α-Al₂O₃(0001) after chlorination, bearing 5.1 terminal Cl and 5.1 bridging OH per nm², reaction O-H* + SiH(NMe2)3 → O-SiH(NMe2)2* + HNMe2 (first ligand exchange), 1.37 nm² slab cell
functional: transition-state theory on ωB97M-V//r2SCAN+rVV10
remark: r2SCAN+rVV10 missed its lab check on barriers
log10[k(100 °C)/s⁻¹], starting from an intermediate: -23.4
log10[k(200 °C)/s⁻¹], starting from an intermediate: -15.7
log10[k(300 °C)/s⁻¹], starting from an intermediate: -10.6
log10[k(400 °C)/s⁻¹], starting from an intermediate: -7.0

amorphous Si₃N₄ substrate covered with NH₂ at 4.3 per nm² and NH at 4.3 per nm², etch step (*N)2(*NH)SiF + HF(g) + H2O(g) → (*N)(*NH)SiF2 + *NH + H2O(g) (HF breaking the Si-N back bond (to *N), with H2O as the proton's relay), Si site, starting coordination 1 F (1.61 Å) + 3 N (1.70, 1.78, 1.82 Å), rupture of the 1.78 Å bond, lateral cell area 1.16 nm²
functional: transition-state theory on RPBE//r2SCAN+rVV10
remark: r2SCAN+rVV10 missed its lab check on barriers; a lower path may exist; its edge-sharing tetrahedra may be unusually reactive; one patch of a glass that a learned potential made; one site of one small amorphous model; the surface is metastable, as it has a lower form
log10(k/s⁻¹) for barrier crossing from the adsorbed state at 25 °C: -22.1
log10(k/s⁻¹) for barrier crossing from the adsorbed state at 250 °C: -7.3
log10(k/s⁻¹) for barrier crossing from the adsorbed state at 600 °C: 0.6

clean Ge(001)-(2×1) apart from the reaction site, reaction NH2* → NH* + H* (decomposition of an adsorbed fragment; the group's H moves to a surface Ge atom that is three or more bonds from its site, and its N atom bonds to a surface Ge atom that is bonded to its site) at the two atoms of one dimer (Ge-NH2 and Ge-H), 2.56 nm² slab cell
functional: transition-state theory on rev-vdW-DF2//r2SCAN+rVV10
remark: r2SCAN+rVV10 missed its lab check on barriers
log10 k (k in s⁻¹) at 300 °C: -1.8
log10 k (k in s⁻¹) at 400 °C: 0.2
log10 k (k in s⁻¹) at 500 °C: 1.8

clean Al(111), reaction Co(C5H5)(CO)* → Co(C5H5)* + CO* (further dissociation; following CoCp(CO)2 → Co(C5H5)(CO)* + CO*; the grafted Co is bonded to three Al of the surface), 1.10 nm² slab cell
functional: transition-state theory on rev-vdW-DF2//r2SCAN+rVV10
remark: not checked against measurements
log10 k (k in s⁻¹) at 100 °C: 5.9
log10 k (k in s⁻¹) at 200 °C: 7.3
log10 k (k in s⁻¹) at 300 °C: 8.3
log10 k (k in s⁻¹) at 400 °C: 9.0

otherwise hydrogen-terminated Si(110) surface, reaction SnH3* + H* → SnH2* + H2(g) (elimination from an adsorbed fragment; the group's H leaves with the other site's H) at two bonded surface atoms (Si-SnH3 and Si-H), periodic cell with a 1.25 nm² cross section
functional: transition-state theory on rev-vdW-DF2//r2SCAN+rVV10
remark: not checked against measurements
log₁₀ k at 400 °C (barrier crossing, k in s⁻¹): 0.8
log₁₀ k at 600 °C (barrier crossing, k in s⁻¹): 3.7
log₁₀ k at 800 °C (barrier crossing, k in s⁻¹): 5.5
log₁₀ k at 1000 °C (barrier crossing, k in s⁻¹): 6.8

α-cristobalite SiO₂(101) with a single-silanol surface concentration of 4.9 × 10¹⁴ cm⁻², reaction O-AlH2(NMe3)* + H2O → O-AlH(OH)(NMe3)* + H2 (co-reactant's ligand exchange; following O-H* + AlH3(NMe3) → O-AlH2(NMe3)* + H2; the grafted Al is bonded to one O of the surface), periodic cell with a 1.63 nm² cross section
functional: transition-state theory on HSE06-D3(BJ)//r2SCAN+rVV10
remark: r2SCAN+rVV10 missed its lab check on barriers; a higher saddle may lie on the way
log10(k/s⁻¹) from the adsorbed state at 300 °C: 7.1
log10(k/s⁻¹) from the adsorbed state at 400 °C: 7.7

clean GaN(101̄0) surface, reaction AlCl3(g) → AlCl2* + Cl* (dissociative adsorption; AlCl2 goes to the N atom and Cl to the Ga atom) at two top atoms that face each other across a trough (bare Ga and bare N), 1.32 nm² slab cell
functional: transition-state theory on r2SCAN+rVV10
remark: this method missed its lab check on barriers
log10(k/s⁻¹) from the adsorbed state at 700 °C: 10.9
log10(k/s⁻¹) from the adsorbed state at 900 °C: 11.1
log10(k/s⁻¹) from the adsorbed state at 1100 °C: 11.3

hydroxylated β-Ga2O3(010), with 5.8 terminal OH and 5.8 bridging OH per nm², reaction O-H* + O-ZnEt* → (O)2Zn* + C2H6 (later ligand exchange; following O-H* + ZnEt2 → O-ZnEt* + C2H6; the grafted Zn is bonded to one O and two OH of the surface), 1.37 nm² cell
functional: transition-state theory on r2SCAN+rVV10
remark: this method missed its lab check on barriers; a higher saddle may lie on the way
log10 k (k in s⁻¹) at 100 °C: -2.9
log10 k (k in s⁻¹) at 200 °C: 0.3
log10 k (k in s⁻¹) at 300 °C: 2.4
log10 k (k in s⁻¹) at 400 °C: 3.9

Ru(101̄0) with its terrace covered by 1.1 Cl per nm², etch step *RuOCl2 + *Cl → RuOCl3(g) (the Ru is an adatom, and takes Cl from the terrace), lateral cell area of 0.92 nm²
functional: transition-state theory on RPBE//r2SCAN+rVV10
remark: not checked against measurements; its electronic state is in doubt; r2SCAN+rVV10's magnetism here may be an artefact; the products lie above the transition state
log10 k for crossing the barrier at 25 °C (k in s⁻¹): 4.1
log10 k for crossing the barrier at 250 °C (k in s⁻¹): 7.8
log10 k for crossing the barrier at 600 °C (k in s⁻¹): 9.8

LaF₃(0001) surface, ligand transfer F* + NbCl5 → Cl* + NbFCl4, which hands Cl to a top La atom (originally bonded to 9 F), lateral cell area of 1.33 nm²
functional: transition-state theory on r2SCAN+rVV10
remark: this method missed its lab check on barriers; a higher saddle may lie on the way; a lower path may exist; the products lie above the transition state
log10(k/s⁻¹) from the adsorbed state at 150 °C: 1.1
log10(k/s⁻¹) from the adsorbed state at 250 °C: 3.1
log10(k/s⁻¹) from the adsorbed state at 350 °C: 4.5

AlN(101̄0) passivated with one NH₂ group per top-layer Al and one H atom per top-layer N, reaction N-AlCl2* + NH2 → N-AlCl(NH2)* + Cl (ligand's substitution by a radical; following N-H* + AlCl3 → N-AlCl2* + HCl; the grafted Al is bonded to one N and two NH2 of the surface), periodic cell with a 0.93 nm² cross section
functional: transition-state theory on HSE06-D3(BJ)//r2SCAN+rVV10
remark: not checked against measurements; a barrierless path may exist; the products lie above the transition state
log10(k/s⁻¹) from the adsorbed state at 300 °C: 6.5
log10(k/s⁻¹) from the adsorbed state at 400 °C: 7.2

otherwise clean InN(10-10), reaction C2H5* + H* → C2H6(g) (recombinative desorption) at two top atoms that face each other across a trough (In-C2H5 and N-H), 1.61 nm² cell
functional: transition-state theory on rev-vdW-DF2//r2SCAN+rVV10
remark: r2SCAN+rVV10 missed its lab check on barriers
log10 kIS→TS (k in s⁻¹, IS = start of the path) at 400 °C: 2.2
log10 kIS→TS (k in s⁻¹, IS = start of the path) at 550 °C: 4.2
log10 kIS→TS (k in s⁻¹, IS = start of the path) at 700 °C: 5.5

Si₀.₅Ge₀.₅(100)-2×1 with one H saturating the dangling bond of each dimer atom, etch step (*Si)SiH3 + *Ge-H → *Si-*Ge + SiH4(g) (SiH4 leaving, with a neighbour's H; once the site has reacted with 2 H2), Si site with initial bond lengths Si–H 1.48, 1.49, 1.49 Å and Si–Si 2.35 Å, 2.35 Å bond cleaved, 1.22 nm² cell
functional: transition-state theory on rev-vdW-DF2//r2SCAN+rVV10
remark: r2SCAN+rVV10 missed its lab check on barriers; a lower path may exist; one random arrangement of the alloy
log₁₀ k at 25 °C (barrier crossing, k in s⁻¹): -17.2
log₁₀ k at 250 °C (barrier crossing, k in s⁻¹): -3.6
log₁₀ k at 600 °C (barrier crossing, k in s⁻¹): 3.6

a-HfF₄, ligand transfer F* + Zn(C2H5)2 → C2H5* + ZnF(C2H5), which hands C2H5 to a top Hf atom (originally bonded to 6 F), lateral cell area of 1.39 nm²
functional: transition-state theory on HSE06-D3(BJ)//r2SCAN+rVV10
remark: r2SCAN+rVV10 missed its lab check on barriers; one site of one small amorphous model; the products lie above the transition state
log10(k/s⁻¹) from the adsorbed state at 150 °C: 10.1
log10(k/s⁻¹) from the adsorbed state at 250 °C: 10.5
log10(k/s⁻¹) from the adsorbed state at 350 °C: 10.9

bare Co(0001), reaction ZnEt* → Zn* + Et* (further dissociation; following ZnEt2 → ZnEt* + Et*; the grafted Zn is bonded to three Co of the surface), 0.84 nm² cell
functional: transition-state theory on r2SCAN+rVV10
remark: not checked against measurements
log10 k (k in s⁻¹) at 100 °C: 0.2
log10 k (k in s⁻¹) at 200 °C: 2.8
log10 k (k in s⁻¹) at 300 °C: 4.5
log10 k (k in s⁻¹) at 400 °C: 5.7

unpassivated GaAs(110) surface, reaction WF6 → WF5* + F* (dissociative adsorption), 1.35 nm² slab cell
functional: transition-state theory on r2SCAN+rVV10
remark: this method missed its lab check on barriers
log10(k/s⁻¹) from the adsorbed state at 300 °C: 7.2
log10(k/s⁻¹) from the adsorbed state at 400 °C: 8.0

H/In₀.₂₅Ga₀.₇₅N(0001), reaction H* + H* → H2(g) (recombinative desorption) at two neighbouring top atoms (Ga-H and Ga-H), θ(H) = 3/4, in-plane cell area 1.11 nm²
functional: transition-state theory on r2SCAN+rVV10
remark: this method missed its lab check on barriers; one random arrangement of the alloy
log10 k (k in s⁻¹) at 700 °C: 2.2
log10 k (k in s⁻¹) at 900 °C: 4.4
log10 k (k in s⁻¹) at 1100 °C: 5.9

clean InAs(110) surface, reaction Ga(C2H5)3(g) → Ga(C2H5)2* + C2H5* (dissociative adsorption; Ga(C2H5)2 goes to the As atom and C2H5 to the In atom) at two bonded surface atoms (bare In and bare As), 1.57 nm² slab cell
functional: transition-state theory on HSE06-D3(BJ)//r2SCAN+rVV10
remark: r2SCAN+rVV10 missed its lab check on barriers; a higher saddle may lie on the way; a lower path may exist
log10(k/s⁻¹) from the adsorbed state at 400 °C: 8.0
log10(k/s⁻¹) from the adsorbed state at 550 °C: 8.7
log10(k/s⁻¹) from the adsorbed state at 700 °C: 9.2